monoclinic scandium(III) selenide (P2₁/m) | PBEsol | E_f -1.69 eV atom⁻¹